Computed values

[DFT-PBEsol] Cu2As [P4/nmm]: density of electronic states g(E) within roughly 0.4 eV on either side of the Fermi level = 0.323 states/eV per atom
[DFT-PBE] monoclinic NiPtRu2 [C2/m], (010) slab, film thickness 4.0 Å: electron work function = 4.77 eV
[DFT-r2SCAN] hexagonal BN [P-6m2], ultrathin sheet, 2 monolayers (remark: doubtful): electron affinity (EA) = 1.05 eV [expt.: BN (cubic, F-43m): electron affinity -0.3 eV]
[DFT-r2SCAN] triclinic GeInO7ScSi [P1]: calculated largest spacing between adjacent energy levels near the Fermi level = 3.747 eV, calculated energy of the lowest unoccupied state relative to the highest occupied state = 3.747 eV
[DFT-PBEsol] GeO2Sn, ultrathin sheet: conduction-band effective mass = 0.51 m_0
[DFT-PBEsol] epsilon-H2Hf [I4/mmm], (100) slab, film thickness 5.2 Å: density of electronic states g(E) within roughly 0.2 eV on either side of the Fermi level = 0.313 states/eV per atom
[PBE+D3(BJ)] MoSeTe [P21/m]: density of electronic states g(E) within roughly 0.4 eV on either side of the Fermi level = 0.352 states/eV per atom
[PBE+SOC] trigonal Cd3S2Se [P3m1], neutral S_Se, 24-site supercell: calculated largest spacing between adjacent energy levels near the Fermi level = 0.637 eV, calculated energy of the lowest unoccupied state relative to the highest occupied state = 0.637 eV